Formula, Symmetry, Case, Method, Remark, Result
ordered Ge0.75Si0.25, No. 59, "neutral Si-site vacancy, 32-atom host supercell", r2SCAN, -, average outward displacement of the defect's nearest neighbors -0.184 Å; maximum atomic displacement in the host lattice 0.230 Å
ordered Mg0.5Cd0.25Zn0.25O, No. 8, "neutral Cd-on-Zn antisite, 32-atom host supercell", r2SCAN, -, average outward displacement of the defect's nearest neighbors 0.174 Å; maximum atomic displacement in the host lattice 0.197 Å
TaPd6Bi, P4/mmm, "neutral Ta vacancy, 32-atom cell", r2SCAN, -, average outward displacement of the defect's nearest neighbors 0.014 Å; maximum atomic displacement in the host lattice 0.124 Å
HfZr2TiO8, C2/m, "neutral Zr vacancy, 36-atom cell", HSE06, -, average outward displacement of the defect's nearest neighbors 0.229 Å; maximum atomic displacement in the host lattice 0.586 Å
TaNb5C3, R3, "neutral Nb-on-Ta antisite, 36-atom cell", r2SCAN, -, average outward displacement of the defect's nearest neighbors 0.011 Å; maximum atomic displacement in the host lattice 0.011 Å
Ag6Pt5, No. 8, "neutral Ag-site vacancy (site 6 of 6), 33-atom host supercell", r2SCAN, -, average outward displacement of the defect's nearest neighbors -0.044 Å; maximum atomic displacement in the host lattice 0.104 Å
Ga2Co3Mn, No. 164, "neutral Co-on-Ga antisite (site 1 of 3), 36-atom host supercell", r2SCAN, -, average outward displacement of the defect's nearest neighbors -0.066 Å; maximum atomic displacement in the host lattice 0.077 Å
Ba2CaMoO6, C2/m, "neutral O vacancy (5-fold site), 30-atom cell", PBEsol, -, average outward displacement of the defect's nearest neighbors 0.114 Å; maximum atomic displacement in the host lattice 0.894 Å
half-Heusler ErAuSn, F-43m, "neutral Er vacancy, 24-atom cell", PBEsol, -, average outward displacement of the defect's nearest neighbors -0.074 Å; maximum atomic displacement in the host lattice 0.074 Å
MoTiZr2C4, No. 160, "neutral Zr-site vacancy (site 2 of 2), 32-atom host supercell", r2SCAN, -, average outward displacement of the defect's nearest neighbors 0.038 Å; maximum atomic displacement in the host lattice 0.147 Å
Ti3Te5, P-1, "neutral Ti vacancy (site 3 of 4), 32-atom cell", r2SCAN, -, average outward displacement of the defect's nearest neighbors -0.069 Å; maximum atomic displacement in the host lattice 0.194 Å
Ga4Nb2Ti, No. 139, "neutral Ga-site vacancy, 28-atom host supercell", r2SCAN, -, average outward displacement of the defect's nearest neighbors -0.063 Å; maximum atomic displacement in the host lattice 0.120 Å
BiCuBaTe3, No. 2, "neutral Bi-site vacancy, 36-atom host supercell", r2SCAN, -, average outward displacement of the defect's nearest neighbors 0.070 Å; maximum atomic displacement in the host lattice 0.440 Å
AgVF6, R-3, "neutral Ag vacancy, 32-atom cell", r2SCAN, -, average outward displacement of the defect's nearest neighbors -0.033 Å; maximum atomic displacement in the host lattice 0.141 Å
ordered Ta1.5Nb1.5Pt, No. 155, "neutral Nb-site vacancy, 32-atom host supercell", r2SCAN, -, average outward displacement of the defect's nearest neighbors -0.033 Å; maximum atomic displacement in the host lattice 0.117 Å
TlSbSe2, No. 1, "neutral Se-site vacancy (site 3 of 4), 32-atom host supercell", PBEsol, doubtful: the result may have an error that comes from the set-up or the analysis, average outward displacement of the defect's nearest neighbors -0.457 Å
In2Zn3Ge3N8, No. 6, "neutral N-site vacancy (site 2 of 8), 32-atom host supercell", r2SCAN, -, average outward displacement of the defect's nearest neighbors 0.030 Å; maximum atomic displacement in the host lattice 0.245 Å
CuIrSc2, No. 123, "neutral Sc-on-Ir antisite, 32-atom host supercell", r2SCAN, -, average outward displacement of the defect's nearest neighbors 0.121 Å; maximum atomic displacement in the host lattice 0.152 Å
AuZr2C, No. 194, "neutral C-site vacancy, 32-atom host supercell", r2SCAN, -, average outward displacement of the defect's nearest neighbors 0.070 Å; maximum atomic displacement in the host lattice 0.077 Å
InBaP, No. 129, "neutral Ba-site vacancy, 24-atom host supercell", r2SCAN, -, average outward displacement of the defect's nearest neighbors 0.087 Å; maximum atomic displacement in the host lattice 0.394 Å
NiNbSi2, No. 129, "neutral Si-site vacancy (8-fold site), 32-atom host supercell", PBEsol, -, average outward displacement of the defect's nearest neighbors 0.000 Å; maximum atomic displacement in the host lattice 0.068 Å
Bi3Pd12Pt, No. 123, "neutral Pt-on-Pd antisite (site 3 of 5), 32-atom host supercell", r2SCAN, -, average outward displacement of the defect's nearest neighbors 0.000 Å; maximum atomic displacement in the host lattice 0.014 Å
silver monochloride (AgCl), No. 160, "neutral Cl-site vacancy (site 1 of 3), 24-atom host supercell", r2SCAN, -, average outward displacement of the defect's nearest neighbors -0.762 Å; maximum atomic displacement in the host lattice 1.294 Å
Bi3InTe6, Cmc21, "neutral Bi vacancy (site 1 of 2), 40-atom cell", r2SCAN, -, average outward displacement of the defect's nearest neighbors -0.190 Å; maximum atomic displacement in the host lattice 0.724 Å